## the gas-phase reaction Sb(OH)2 → Sb(OH) + OH
a collision-limit estimate on r²SCAN-D4//PBE0-D3(BJ) results
remark: not checked against measurements
common logarithm of an upper bound on the high-pressure-limit rate constant in s⁻¹ at 200 °C: -19.4
common logarithm of an upper bound on the high-pressure-limit rate constant in s⁻¹ at 300 °C: -13.1
common logarithm of an upper bound on the high-pressure-limit rate constant in s⁻¹ at 400 °C: -8.7

## amorphous Ga-Zn oxide (Ga:Zn = 1:1), H atom (neighbours Ga at 1.59 Å (which has 4 O), Zn at 1.91 Å (3 O); nearest O at 2.83 and 2.83 Å) at an O vacancy holding one H (charge 0; as H on metal; the missing O was bonded to 2 Ga and 1 Zn; nearest metals Ga at 1.9 Å, Ga at 1.9 Å, Zn at 2.0 Å, Ga at 3.6 Å and Ga at 3.6 Å)
HSE06 on r²SCAN geometries results
remark: not checked against measurements; a learned potential made the glass; it may ionize in a larger cell; this form is never the stable one in HSE06
A_iso(¹H): 44.4 MHz
¹H A-tensor principal value (smallest by absolute value): 34.6 MHz
¹H hyperfine interaction along the principal axis of second-strongest coupling: 36.9 MHz
largest-magnitude principal value of the ¹H hyperfine tensor: 61.5 MHz

## a-In–Ga–Zn–O with cation ratio In:Ga:Zn = 5:1:3, O atom (bonded to 1 Ga and 2 Zn at 1.82 to 1.95 Å), quenched, defect-free, sample ID 3
r²SCAN with semicore states results
remark: such values missed their lab check; a learned potential made the glass
oxygen-17 quadrupolar coupling C_Q: -3.16 MHz

## amorphous In-Ga-Zn oxide (In:Ga:Zn = 1:3:6), metal atom (of those within 4 Å) whose 1s level changes most at interstitial H (charge +1)
HSE06 ΔSCF on r²SCAN geometries results
remark: not checked against measurements; a learned potential made the glass; some sites aren't minima in HSE06; some sites include a lasting rearrangement of the glass
intersite spread in the chemical shift of the Zn 2p photoelectron binding energy (1σ, restricted to the 10 sites where that atom is Zn): 0.44 eV

## wurtzite OZn in P6_3mc, hexagonal, hydrogen-nitrogen pair (H(i)–N(O)), charge +1, spin 1/2, about Cs symmetry, nucleus: Zn with 3 O at 1.90 to 1.93 Å and 1 H at 2.09 Å, 2.76 Å from the atom with the most spin
PBEsol on HSE06 geometries results
CQ(⁶⁷Zn): 50.1 MHz
integrated spin magnetization in the atom's Voronoi volume: 0.007 electrons

## polar o-Hf0.5Zr0.5O2 with 6.25% of the cations replaced by Ge, in-plane cell vectors of the polar phase's (111) plane scaled by -2% biaxial strain, own orientation of lowest energy, one special quasi-random Hf15Zr15Ge2O64 cell
PBEsol results
remark: not checked against measurements
shortest axis of the pseudocubic unit cell: 4.976 angstrom
intermediate-length cell edge in the pseudocubic setting: 5.012 angstrom
largest pseudocubic lattice parameter: 5.228 angstrom

## Al in Fm-3m, free-standing 0.69 nm thick (111) film, 3 atomic layers, with 7.3 Cl atoms/nm² adsorbed in an ordered layer on the top face
RPBE on rescaled r²SCAN geometries results
remark: not checked against measurements; partly reconstructed from the ideal cut; the adsorbed atoms are so close that they probably repel and overlap
chlorine adsorption energy ΔE_ads per adatom (referenced to ½ Cl2, negative if favorable, without zero-point correction): -1.34 eV

## gaseous GaMe2(NC4H8), name: dimethyl(pyrrolidino)gallium
r²SCAN-D4//ωB97X-D3(BJ) results
remark: this method's mean absolute error is over its lab check's limit
vertical ionization potential: 7.60 eV

## HfO2(-111) (monoclinic, clean surface), C atom (bonded to 3 F and C; one of 2 alike) of intact adsorbed hexafluoroacetylacetone (enol), coverage = 0.76/nm2
r²SCAN ΔSCF on r²SCAN+rVV10 geometries results
remark: its lab check passed, but had no case like this; at best metastable, as a reacted form is lower
EB(C 1s) (adsorbate-free surface E_vac = 0, calibrated to one experimental line): 297.61 eV

## O-covered Ru(0001) at a coverage of 4.0 O atoms/nm², starting from the clean surface, reaction 1/2 O2(g) → O(surface), lateral cell area of 0.76 nm²
r²SCAN+rVV10 results
remark: this method missed its lab check
average ΔE of reaction over the coverage range from zero to the present coverage: -3.28 eV
average reaction energy from 1.3 per nm² to this coverage: -3.28 eV

## amorphous InGaZnO4 of low density (4.75 g/cm³), O atom (bonded to 1 In and 2 Ga at 1.83 to 2.04 Å), defect-free, quenched sample 6
r2SCAN results
remark: such values missed their lab check; a learned potential made the glass
oxygen-17 quadrupolar coupling C_Q: 5.55 MHz
quadrupolar asymmetry: 0.52

## wurtzite GaN in P6_3mc, hexagonal, nickel in an interstitial position (Ni(i))
DD-RSH-CAM results
remark: a lower state may be missing; this method missed its lab check on levels
PL band width W(300 K) for hole capture by the +1 state: 0.60 eV

## a-In–Ga–Zn–O with cation ratio In:Ga:Zn = 3:1:2, O atom (bonded to 2 In and 2 Zn at 1.92 to 2.18 Å), quenched, defect-free, sample ID 5
LAK on r²SCAN geometries results
remark: such values missed their lab check; a learned potential made the glass
oxygen-17 quadrupolar coupling C_Q: -0.74 MHz

## p(2×2)-reconstructed Si(100) (initially bare, buckled dimers) after an uptake of 13.5 F atoms nm⁻², one impact of a neutral 25 eV Ar atom, normal impact, in-plane distance from the aim point 0.72 Å for F (height 1.0 Å) and 1.81 Å for Si (depth 0.2 Å), sample at 0 K, depths referenced to the topmost host atom, negative outward
r²SCAN molecular dynamics results
remark: one trajectory, not a mean
rise in potential energy 279.9 fs into the simulation: 11.17 eV
rise in potential energy 321.3 fs into the simulation: 12.50 eV

## gaseous MoBr5⁻, triplet, anion of: molybdenum pentabromide
ωB97X-D3(BJ) results
distance from the Mo centre to the nearest ligand Br atom: 2.403 angstrom
longest center-to-ligand Mo–Br distance: 2.518 angstrom
minimum Br-Mo-Br angle: 90 °
widest Br–Mo–Br angle: 180 °

## SiO2 over Si3N4, N atom (bonded to 4 Si at 1.82 to 1.89 Å; 4.4 Å from the defect's centre; 1.7 Å into the amorphous Si3N4 from the interface) at an O vacancy (charge +2; 1.4 Å into the amorphous SiO2 from the interface) in a stack
r²SCAN ΔSCF on HSE06 geometries results
remark: atoms' shifts narrowly missed their lab check; one small model of the interface
N 1s core-level shift relative to the same atom in the defect-free structure: 2.39 eV

## second transition state in the aqueous cleavage of the Si-O bond of Si(OH)3-OSiH3 (a cluster model of SiO2) by water (helped by acetic acid), 3 further explicit waters, etchant at 1 mol/L, associative path; at this point: H transfer
ωB97M-V/SMD//B3LYP-D4 results
WBI(Si–O_leaving): 0.55
central Si atomic charge (IAO): 1.87 e
leaving O atom charge (IAO): -1.02 e

## amorphous SiO2 with 4.1 OH per nm², surface O atom (bonded to H and Si, and to In of the adsorbate; donating an H bond to O; 0.3 Å below the adsorbate-free surface's top heavy atom) beside intact adsorbed InCl3, coverage 0.69 per nm²
PBEsol ΔSCF on r²SCAN+rVV10 geometries results
remark: its lab check passed, but had no case like this; one small patch, and a learned potential made the glass; the surface is metastable, as it has a lower form
EB(O 1s) (adsorbate-free surface E_vac = 0, calibrated to one experimental line): 538.95 eV
binding energy offset of the oxygen 1s photoemission peak from the substrate's own peak: 0.78 eV

## fcc Ir(111) / one sheet of 2H-TaS2 / fcc Ir(111) junction, listed from the bottom up, matched at 13:9:13 surface cells, strained by up to 1%, each crystal's close-packed rows turned from the last one's by 14° then 14°, the two leads twinned, taking the sheet's zigzag rows
r²SCAN+rVV10 results
remark: the same calculation in r2SCAN missed its lab check; an idealized interface
work of adhesion (between the 2H-TaS2 and the upper Ir): 1.75 J/m²

## Σ17 (410)[001] symmetric tilt grain boundary in bcc Nb
r2SCAN results
remark: may depend on the cell's size
nearest-neighbor Nb-Nb distance (shortest): 2.53 angstrom

## Ge dangling bond backed by two Si and one Ge near the interface of SiO2 on relaxed Si0.25Ge0.75(001), 0.9 Å into the Si0.25Ge0.75 from interface 1, total charge 0, reaction: Ge-H → bare Ge + H in a nearby bond
r²SCAN + harmonic transition-state theory results
remark: one path at one site in one model; the products have a lower arrangement; only H's modes are counted, with one too many at the saddle; no tunnelling; the same calculation in HSE06 missed its lab check
KIE (kH/kD) of the reverse reaction at 125 °C: 1.2
KIE (kH/kD) of the reverse reaction at 400 °C: 1.1

## the gas-phase reaction AlMeCl2(thf) → AlMeCl2 + THF, thf: tetrahydrofuran
a collision-limit estimate on CCSD(T)//PBE0-D3(BJ) results
remark: not checked against measurements
common logarithm of an upper bound on the high-pressure-limit rate constant in s⁻¹ at 200 °C: 4.0
common logarithm of an upper bound on the high-pressure-limit rate constant in s⁻¹ at 300 °C: 6.6
common logarithm of an upper bound on the high-pressure-limit rate constant in s⁻¹ at 400 °C: 8.3

## vacuum-separated ZrO2 (110) slab containing 8 cation planes and constructed from the non-centrosymmetric orthorhombic structure (space group Pca2_1), polar axis along c, 2 O per surface replaced by 2 F each, per 37 Å² cell
r²SCAN+rVV10 results
remark: not checked against measurements
mean cation Bader charge QB in cation layer 1 from the surface, averaged over the upper and lower faces: 2.73 e
mean cation Bader charge QB in cation layer 2 from the surface, averaged over the upper and lower faces: 2.69 e
mean cation Bader charge QB in cation layer 3 from the surface, averaged over the upper and lower faces: 2.68 e
mean cation Bader charge QB in cation layer 4 from the surface, averaged over the upper and lower faces: 2.68 e

## gaseous MoH(CO)2, name: dicarbonylhydridomolybdenum
binary-encounter-Bethe (BEB) theory on Hartree-Fock orbitals with an ωB97M-V threshold results
remark: not checked against measurements; Hartree-Fock's electronic state may differ from DFT's
total cross section for ionization by electron impact at 50 eV: 10.8 Å²
total cross section for ionization by electron impact at 70 eV: 11.6 Å²
total cross section for ionization by electron impact at 100 eV: 11.4 Å²
total cross section for ionization by electron impact at 200 eV: 9.38 Å²
total cross section for ionization by electron impact at 500 eV: 5.68 Å²
total cross section for ionization by electron impact at 1000 eV: 3.49 Å²

## AlLi in Fd-3m, cubic, randomly distributed substitutional Li on Al sites, 6.2 defects per 100 lattice sites, i.e. 12% of the Al sublattice
LDA on PBEsol geometries results
Fermi-level DOS per atom: 0.18 states/(eV atom)

## free-standing (110) slab of tetragonal (P42/nmc) Hf0.5Zr0.5O2 with 2 cation layers, indexing cell 3.6 × 3.6 × 5.2 Å, alternate-plane Hf/Zr order, substitution per face: 2 × (2 F for one O) per 26 Å²
HSE06 on r²SCAN+rVV10 geometries results
remark: not checked against measurements; the film left that phase as it relaxed, and what it became depends on the search
surface excess energy per unit area, averaged over the top and bottom surfaces and referenced to the crystal and free HF and H2O at 0 K: -1.517 J/m^2
energy with respect to the bulk monoclinic (P21/c) phase and isolated HF and H2O molecules at 0 K: -1117.1 meV per cation
magnitude of the vacuum-level offset between the two faces: 0.00 eV

## alpha-Al2O3 in R-3c, Ge on Al's site, charge 0, spin 1/2, about C3 symmetry, nucleus: Al with 6 O at 1.84 to 1.99 Å, 3.46 Å from the atom with the most spin, mean of 3 alike
DD-PBE0 on HSE06 geometries results
remark: this charge is never the stable one
²⁷Al nuclear quadrupole coupling constant (NQCC): -3.23 MHz
integrated spin magnetization in the atom's Voronoi volume: 0.002 electrons

## non-crystalline Hf2Si2O5N2, reaction Si-N + H2O → Si-OH + H-N of one molecule with one Si-N bond, at one 1.69 Å bond picked as typical, with the attacked Si bonded to 3 O and 1 N, and the leaving N to 2 Si and 1 Hf at angles of 121° and 139° to the bond, in the product
r²SCAN+rVV10 results
remark: a learned potential made the glass; other bonds change too; the attacked bond doesn't fully break
Bader charge on the attacked Si atom: 3.22 e
Bader charge of the leaving nitrogen: -1.91 e
atoms-in-molecules (AIM) net charge of the molecule's oxygen: -1.42 e
net atomic charge of the transferred H from Bader analysis: 0.45 e

## amorphous In-Ga-Zn oxide (In:Ga:Zn = 1:2:1), O atom (bonded to 1 In and 2 Ga; 3.87 Å from the defect) at interstitial H (charge +1; as a hydroxyl; nearest metals Zn at 2.4 Å, In at 2.6 Å, In at 2.6 Å, Ga at 2.9 Å and Ga at 3.0 Å)
HSE06 on r²SCAN geometries results
remark: such values missed their lab check; a learned potential made the glass
oxygen-17 quadrupolar coupling C_Q: 5.47 MHz

## the gas-phase dissociative ionization e⁻ + CoCl2(tmeda) → CoCl2 + tmeda⁺ + 2 e⁻, tmeda: tetramethylethylenediamine
ωB97M-V//ωB97X-D3(BJ) results
remark: not checked against measurements
thermochemical threshold at 0 K: 9.46 eV

## 5-atom Mn cluster on TiN(111) capped by 1 ML NH occupying the N sites of the following layer, most stable configuration found, no reaction with the surface
RPBE results
remark: the same calculation in r2SCAN+rVV10 missed its lab check; a larger cell may hold a lower, longer shape; rests on an intact structure that is metastable against reacting with the surface; an idealized termination
energy released per atom when isolated adatoms aggregate into the cluster (positive if exothermic): 0.07 eV
dissociation energy for loss of one atom as an isolated adatom: -0.38 eV
per-atom atomisation energy of the adsorbed cluster into gas-phase atoms, leaving the clean slab: 1.62 eV
dissociation energy into adsorbed 3-atom and 2-atom clusters: -0.11 eV

## electron-impact cracking of Ge(SH)3 gas to Ge(SH)2⁺ + SH + 2e⁻
B2GP-PLYP-D3(BJ)//ωB97X-D3(BJ) results
remark: not checked against measurements
thermochemical threshold at 0 K: 10.24 eV